Simulation summary

[LAK] Ga4Ca in No. 139, cell and coordinates from the r²SCAN meta-GGA: ⟨vF⟩ = 11.3 ×10⁵ m/s